Simulation summary

ordered Sb2Te1.5Se1.5 [#8] | r2SCAN+rVV10 | mean Bader basin volume (Sb): 24.0 Å³ | mean Bader basin volume (Te): 38.5 Å³ | mean Bader basin volume (Se): 29.7 Å³
Cr-Co compound CrCo7 [#225] | r2SCAN with spin–orbit coupling | orbital moments (spins along a, Cr): -0.002 μB
Ag-Zn-Al compound Ag8ZnAl4 [#12] | DFT-r2SCAN | mean Bader charge (Ag): -0.50 e | mean Bader charge (Zn): 0.10 e | mean Bader charge (Al): 0.97 e
ScTi2GaC [P4/mmm] | DFT-r2SCAN | interband ε2 (3 eV): 18 | interband ε2 (5 eV): 11